Simulation summary

crystal, method, remark, "activation enthalpy at 298 K (one step, from separated reactants) [kJ/mol]", "Gibbs energy of activation at 298 K and 1 bar (one step, from separated reactants) [kJ/mol]", "Gibbs energy of activation at 500 K and 1 bar (one step, from separated reactants) [kJ/mol]", "Gibbs energy of activation at 700 K and 1 bar (one step, from separated reactants) [kJ/mol]"
the gas-phase reaction BiMe3 + NH3 → BiMe2(NH2) + CH4, ωB97M-V//PBE0-D3(BJ), not checked against measurements; the barrier from the reactants' complex may be much higher, 178.1, 218, 245, 272